Formula & Symmetry & Functional & Remark & Result & measured \\
\hline
Na2TeI6 & R-3 & a fit to the RPA's screening (on r2SCAN's bands) & - & inverse screening length 1.10 Å⁻¹ & - \\
Os₂IrO₆ & P2₁/c, no. 14 & r²SCAN & - & heat of formation -1.0 eV/atom & - \\
U₅As₂S₃ & R3̄m, no. 166 & r²SCAN & - & volume per atom 23 Å3/atom & - \\
GaBaF₅ & P2₁2₁2₁, no. 19 & r²SCAN & - & heat of formation -3.5 eV/atom & - \\
PtTl₂Cl₆ & Fm3̄m, no. 225 & HSEsol & - & heat of formation -0.9 eV/atom & - \\
PtCuSr₂O₅ & Cmmm, no. 65 & r²SCAN & the magnetic order is undecided & maximum local moment m_max 0.12 Bohr magnetons; saturation magnetization 0.04 T; Fermi-level spin polarization magnitude 47 %; energy of the lowest non-ferromagnetic order relative to the ferromagnetic state 2 meV per magnetic atom & - \\
chalcopyrite FeAgSe₂ & - & HSE06 & - & computed Eg 1.7 eV & band gap = 0.23 eV (chalcopyrite) \\
MnCs₂Cl₆ & Fm3̄m, no. 225 & r2SCAN+rVV10 & - & heat of formation -1.9 eV/atom & - \\